DFT results

Cu₂In (R3m), lattice fixed to that of Ag₂In
functional: DFT-HSE06
calculated band gap: 0.00 eV

ordered In₀.₇₅Al₀.₂₅As₀.₅Sb₀.₅ (Cmm2)
functional: DFT-HSE06
volume: 30.1 Å³/atom

wolframite-type gallium orthotantalate, -2.4% equibiaxial strain in (001)
functional: G0W0+BSE
binding energy of the lowest direct exciton: 0.506 eV
refractive index at 589 nm with excitons: 2.196

HgS₄Sb₂ (C2/m)
functional: r²SCAN+D3(BJ)
mean distance from Hg to its 2 nearest neighbours: 2.356 Å

AuPdRhZr (Pmmm)
functional: LDA (VWN)
density of states within about 0.2 eV of the Fermi level: 0.202 states/eV per atom
mean Fermi velocity: 3.527 10⁵ m/s

CdLu₃N (Pm3̄m)
functional: DFT-r2SCAN
bulk modulus: 100 GPa

Mg2SiO4 (P-3m1), +2.4% uniaxial strain along [1-100], other dimensions held
functional: DFT-r2SCAN
calculated band gap: 5.46 eV
lab value: unstrained Mg2SiO4 (forsterite, Pnma): band gap 7.8 eV

S₂Se₄Sn₂Zr (P3m1), ε_[0001] = -1.2%, uniaxial
functional: DFT (LDA)
volume: 23.0 Å³/atom

Au₂CuSbSe₄ (I4̄2m), pressurized to 1 GPa
functional: DFT-HSE06
density of states within about 0.2 eV of the Fermi level: 0.045 states/eV per atom

BaSiSr (F4̄3m)
functional: PET-OMat-S (machine-learned potential)
bulk modulus: 23 GPa

Ba₂H₂S (P3̄m1)
functional: r²SCANh
calculated smallest direct gap: 3.396 eV

LaLiSTe (R3̄m)
functional: DFT-r2SCAN
lowest optical phonon at the zone centre (negative if imaginary): 53.27 cm⁻¹
mean electronic relative permittivity: 5.954
long-wavelength refractive index (mean over directions): 2.440
birefringence (extraordinary less ordinary index): -0.035

TiCu2Ir (Pmm2)
functional: DFT-r2SCAN
volume: 13.4 Å³/atom

pyrochlore Lu2Ti2O7 (Fd-3m), +1% biaxial strain in the (001) plane
functional: DFT-PBEsol
lowest optical phonon at the zone centre (negative if imaginary): -58.15 cm⁻¹
mean electronic relative permittivity: 6.099
long-wavelength refractive index (mean over directions): 2.470
birefringence (extraordinary less ordinary index): -0.015

Ba₂PbZn (Fm3̄m)
functional: DFT-PBEsol
energy of formation: -0.40 eV/atom

ordered Mg₀.₂₅Cd₀.₇₅S₀.₇₅Se₀.₂₅ (P3m1), pressurized to 3 GPa
functional: SCAN
calculated smallest direct gap: 1.522 eV

Zr2In (P63/mmc)
functional: BEEF-vdW
volume: 22.7 Å³/atom

2H-tantalum(IV) sulfide, ε_[11̄00] = -1.5%, uniaxial
functional: HSEsol+SOC
density of states within about 0.2 eV of the Fermi level: 0.524 states/eV per atom

Ca₂CuF₂O₂ (I4/mmm)
functional: vdW-DF2
remark: doubtful: the cell is unstable against strain in DFT
elastic constant C11: 181.0 GPa
elastic constant C12: 59.04 GPa
elastic constant C13: 43.31 GPa
elastic constant C33: 190.3 GPa
elastic constant C44: -104.2 GPa

Ge₁₁Si₃ (R3m)
functional: DFT-PBEsol
remark: without LO-TO splitting
top optical phonon: 396 cm-1

HfMg₄O₈Sn (F4̄3m)
functional: BLYP
volume: 12.0 Å³/atom

ordered InAs₀.₂₅P₀.₇₅ (Cm)
functional: DFT-PBEsol
highest zone-centre vibration of the computed cell: 317.7 cm⁻¹
energy of mixing from InP and InAs in the P63mc structure: 4.700 meV/atom

Y2Cu2GeSn (P-6m2)
functional: vdW-DF3-opt2
density of states within about 0.2 eV of the Fermi level: 0.341 states/eV per atom

Ni2Si3 (P63/mmc)
functional: DFT-r2SCAN
density of states within about 0.2 eV of the Fermi level: 0.265 states/eV per atom